ferroelectric orthorhombic HfO2, cobalt interstitial by DD-RSH-CAM (remark: this charge state isn't settled) -> Co–O nearest-neighbour bond length for charge -1 2.07 Å
β-Si3N4 in P63/m, Re on Si's site, net spin 1 μB at charge 0 and 0 μB at charge -1 by r²SCAN + one-dimensional multiphonon theory with HSE06 coupling (remark: other routes probably dominate; such values missed their lab check badly, and real capture can be far faster) -> electron capture cross-section σn at 300 K via direct multiphonon emission, defect charge q = 0 before capture 9.8e-24 cm²
saturated AlN(10-10) with one Al–NH2 bond per topmost Al and one N–H bond per topmost N, band of the C-H stretch of CH3 bonded to N (the 2nd highest in wavenumber of 3 such; 2 modes per cell) at the reacting site after the step N-H* + Hf(NEtMe)4 → N-Hf(NEtMe)3* + HNEtMe, computational cell 0.9 nm² in area by r²SCAN+rVV10 (remark: noisy force constants; the product may have lower forms) -> intensity-weighted band center in the harmonic approximation 2963 cm-1, anharmonic frequency (Morse estimate) 2833 cm-1, harmonic band position after H → D exchange 2183 cm-1
InGaZnO4 (amorphous, low density, 5.53 g/cm³), O atom (bonded to 1 Ga and 2 Zn; 3.91 Å from the defect) at interstitial H (charge +1; as a hydroxyl; nearest metals In at 2.5 Å, Zn at 2.6 Å, Zn at 2.8 Å, Ga at 2.9 Å and Zn at 3.2 Å) by HSE06 on r²SCAN geometries (remark: such values missed their lab check; a learned potential made the glass) -> C_Q(¹⁷O) 4.84 MHz
distorted cubic TaN(100) without adsorbates, C atom (bonded to H and 2 O, and to N of the surface) of intact adsorbed HCOOH, θ = 0.65 nm⁻² by PBEsol ΔSCF on r²SCAN+rVV10 geometries (remark: not checked against measurements; the thin slab distorts; the surface is metastable, as it has a lower form; the slab is probably too thin, so it may be 0.4 eV off; at best metastable, as a reacted form is lower) -> C 1s XPS chemical shift with respect to C bound to H and 2 O in gas-phase HCOOH, aligned to the vacuum level by adding the adsorbate-free surface's work function -3.50 eV
the gas-phase dissociative ionization e⁻ + BOBr → BBr⁺ + O + 2 e⁻ by r²SCAN-D4//ωB97X-D3(BJ) (remark: not checked against measurements) -> Eth (thermochemical, 0 K) 17.78 eV
AlNi in Pm-3m, rhodium diffusion via vacancies, substitutional on the Ni site, paired with a Ni vacancy, chemical potentials limited by the elemental phases or spontaneous vacancy formation, competing compounds neglected by r2SCAN (remark: this method missed its lab check; diffusion in real samples may be far faster) -> activation energy of diffusion with equilibrium vacancies, Ni-rich 4.21 eV, activation energy of diffusion with equilibrium vacancies, Al-rich 3.15 eV
Sb-doped wurtzite GaN with Sb on 4.17% of cation sites, cell and ions relaxed to zero stress, single Ga46Sb2N48 SQS cell by HSE06 (remark: the same calculation in r2SCAN+rVV10 missed its lab check) -> ε∞ perpendicular to c 5.41, ε∞ parallel to c 5.56